DFT results

(11-20) CHf4N3 surface [P-3m1, No. 164], 7.9 Å film by GGA-PBEsol → surface energy 3.1 J/m2
TaNbN [P21/m], (010) surface, 9.3 Å film by GGA-PBEsol → surface energy 3.0 J/m2